Within r2SCAN meta-GGA, hcp-Ru STGB (11-21)[1-100] with Ta solute (one Ru atom replaced by solute per 0.84 nm² of GB, 3.2 Å from the boundary plane) (remark: this method missed its lab check) is found to have an E_seg relative to a substitutional site in bulk Ru (negative if bound) of -0.06 eV.